{"compound": "oxidative addition of the H3Si–OH bond to SiF(OH)", "method": "CCSD(T) at the basis limit", "entrance-channel well depth [kJ/mol]": 18.53, "insertion barrier height [kJ/mol]": 33.46, "product energy relative to separated reactants [kJ/mol]": -155.78}
{"compound": "the insertion of AlF into H3Sn-PH2", "method": "HSE06 (PySCF)", "entrance-channel well depth [kJ/mol]": 9.75, "insertion barrier height [kJ/mol]": 54.41, "product energy relative to separated reactants [kJ/mol]": -107.24}
{"compound": "oxidative addition of the H3Si–NH2 bond to GeHF", "method": "OrbMol (a learned potential, on PBE0 structures)", "entrance-channel well depth [kJ/mol]": 81.82, "insertion barrier height [kJ/mol]": 32.70, "product energy relative to separated reactants [kJ/mol]": -92.09}